DFT results

Calculations on Ti3VCN (space group Imm2) with PET-OMAD-S (machine-learned potential) (remark: without LO-TO splitting) yield a top zone-centre optical mode of 720 cm-1.